crystal	symmetry	experimental value	method	result
Hf$_3$K$_2$Se$_3$S$_3$	Cm, no. 8	-	r2SCAN+rVV10	enthalpy of formation -1.7 eV/atom
BiMgBaAs	I4/mmm, no. 139	-	r2SCAN+rVV10	spectral width of the transparent region above the lowest plasmon frequency 0.00 eV; energy width of the hyperbolic regime 1.47 eV; CIELAB chroma C*$_{ab}$ 8; CIELAB L* 54; CIELAB a* 1; b* (yellowness/blueness) -8
AlGeTe3	P-1	-	r2SCAN+D4, averaged at 300 K	mean hole effective mass m$_h$* 0.96 m0
ordered Sn$_{0.5}$Ge$_{0.5}$F$_3$	P3, no. 143	-	DFT (r2SCAN)	K$_0$ 34 GPa
SnZnN$_2$	Pmc2$_1$, no. 26	-	hybrid DFT (HSE06)	computed direct band gap 1.32 eV
HgO	P6$_3$mc, no. 186	HgO (red, Pnma): formation enthalpy -91 kJ/mol (298 K)	rev-vdW-DF2	enthalpy of formation -0.2 eV/atom
TiLi$_2$K$_2$Se$_4$	Ibam, no. 72	-	hybrid DFT (HSE06)	computed energy gap 2.8 eV
InCuGeS$_4$	I$\bar{4}$, no. 82	-	r2SCAN+rVV10	enthalpy of formation -0.5 eV/atom
LaB$_2$C$_4$	Cc, no. 9	-	a learned potential, at 300 K with vibrations, on a structure that the potential relaxed and DFT didn't	V(300 K) from an ML potential including phonons 12.00 Å3/atom
In$_2$RhZr$_3$Hf$_3$	P$\bar{6}$2m, no. 189	-	anisotropic Eliashberg theory in r2SCAN	anisotropic Migdal–Eliashberg critical temperature T$_c$ calculated with r²SCAN 6.1 K
Al$_2$DyLa$_5$	Amm2, no. 38	-	DFT (r2SCAN)	average volume per atom 30 Å3/atom
SrZrP2	R-3m	-	r2SCAN+rVV10	energy width of the hyperbolic regime 0.00 eV; CIELAB chroma C*$_{ab}$ 20; CIELAB L* 69; CIELAB a* -1; b* (yellowness/blueness) 20; lowest of the three principal plasma energies 1.61 eV
AlTeO$_3$F	P3, no. 143	-	DFT (r2SCAN)	magnetic moment per atom 0.0 μ_B/atom
GaLaBa$_2$O$_5$	Ima2, no. 46	-	DFT (r2SCAN)	optical dielectric constant calculated with r2SCAN 4.06
BiSr	Pm$\bar{3}$m, no. 221	-	DFT (LDA)	theoretical density 7.54 g/cc; N(E$_F$) 0.89 per eV per atom
Ta$_3$Ge$_2$	P4/mbm, no. 127	-	a learned potential, which relaxed it where DFT didn't	MLIP-relaxed volume 16.38 Å3/atom; formation energy after relaxation with a machine-learned potential only -0.374 eV/atom; energy above the convex hull after relaxation with a machine-learned potential alone 73 meV per atom